* CsCeCdSe3 (space group Cmcm, no. 63): PBEsol+SOC (remark: doubtful: the moment doesn't fit the electron count, so bands are partly filled on this k-mesh) largest atomic spin magnetic moment 0.913 μB, maximum absolute site-resolved orbital moment m_orb 0.719 μB
* SrLa2Sn2 (space group P4/mbm, no. 127): r2SCAN+rVV10 DOS near E_F (about ±0.4 eV) 0.649 states/eV per atom